Computed values

crystal  space group  functional  plasma frequency [eV]  rms Fermi velocity [×10⁵ m/s]  resistivity times mean free path [×10⁻¹⁶ Ω m²]  lowest plasma frequency [eV]  highest plasma frequency [eV]  resistivity times mean free path along best axis [×10⁻¹⁶ Ω m²]
orthorhombic Sc₆Co₂Sn  #71  r2SCAN  1.40  1.69  47.1  1.11  1.55  38.0